Crystal  Symmetry  System  Theory  Result
monoclinic ZrO2  P2_1/c  Rh on the Zr site (RhZr)  r²SCAN  Bader charge of the Rh atom in charge state -5 -0.10 e
zinc-blende ZnS  -  Rh on the Zn site (RhZn)  r²SCAN  Bader charge of the Rh atom in charge state +2 0.65 e; Bader charge of the Rh atom in charge state +1 0.63 e; Bader charge of the Rh atom in charge state 0 0.60 e; Bader charge of the Rh atom in charge state -1 0.35 e
zircon-type ZrSiO4  -  Rh on the Zr site (RhZr)  r²SCAN  Bader charge of the Rh atom in charge state +2 1.91 e; Bader charge of the Rh atom in charge state +1 1.90 e; Bader charge of the Rh atom in charge state 0 1.75 e; Bader charge of the Rh atom in charge state -1 1.51 e; Bader charge of the Rh atom in charge state -3 0.60 e; Bader charge of the Rh atom in charge state -4 0.19 e